Simulation summary

Sc2O2S (scandium oxysulfide) (P-3m1) (temperature: 300, carriers: holes, doping: 19) was studied in r2SCAN's bands with HSE06's correction to the gap (with spin-orbit coupling), where its calculated band gap in the presence of spin-orbit coupling equals 3.16 eV.
Cs3Au3Bi2 intermetallic (R-3m) was studied in r²SCAN, where its calculated band gap in the presence of spin-orbit coupling equals 1.10 eV.
Ca2PoI2 (R-3m) (temperature: 300, bands: hse06, carriers: holes, doping: 19) was studied in derived from HSE06+D3 and from r2SCAN's bands fitted to HSE06's (with spin-orbit coupling), where its calculated band gap in the presence of spin-orbit coupling equals 2.29 eV.
CuBe2BS4 (Pc) (temperature: 300, bands: hse06, carriers: holes, doping: 19) was studied in derived from HSE06 and from r2SCAN's bands fitted to HSE06's (with spin-orbit coupling), where its calculated band gap in the presence of spin-orbit coupling equals 3.37 eV.
AgAl2AsSe2 (I-4m2) (temperature: 300, carriers: holes, doping: 19) was studied in derived from HSE06 and from r2SCAN's bands with HSE06's correction to the gap (with spin-orbit coupling), where its calculated band gap in the presence of spin-orbit coupling equals 1.84 eV.
BePdS2 (P42/mmc) (temperature: 300, bands: hse06, carriers: holes, doping: 19) was studied in derived from HSE06 and from r2SCAN's bands fitted to HSE06's (with spin-orbit coupling), where its calculated band gap in the presence of spin-orbit coupling equals 1.69 eV.
Within r2SCAN's bands with HSE06's correction to the gap (with spin-orbit coupling), CuAl2AsSe2 (I-4m2) is found to have a calculated band gap in the presence of spin-orbit coupling of 1.79 eV.
PbSn11N16 (P-4m2) (temperature: 300, bands: hse06, carriers: electrons, doping: 19) was studied in derived from HSE06 and from r2SCAN's bands fitted to HSE06's (with spin-orbit coupling), where its calculated band gap in the presence of spin-orbit coupling equals 1.39 eV.
Within derived from HSE06 and from r2SCAN's bands fitted to HSE06's (with spin-orbit coupling), barium lead titanium oxide (BaPb3Ti4O12) (I4mm) (temperature: 300, bands: hse06, carriers: holes, doping: 19) is found to have a calculated band gap in the presence of spin-orbit coupling of 3.18 eV.
MgBeGeSe4 (I-4) (temperature: 300, carriers: holes, doping: 19) was studied in r2SCAN's bands with HSE06's correction to the gap (with spin-orbit coupling), where its calculated band gap in the presence of spin-orbit coupling equals 2.55 eV.
HoSI (Pmmn) was studied in r2SCAN's bands with HSE06's correction to the gap (with spin-orbit coupling) (remark: 4f levels left out), where its calculated band gap in the presence of spin-orbit coupling equals 3.16 eV.
TlBi3O4I2 (Amm2) (gap: HSE06, wavelength: 1550, thickness: 500) was studied in HSE06, changed by as much as spin-orbit coupling changes PBE's, where its calculated band gap in the presence of spin-orbit coupling equals 1.94 eV.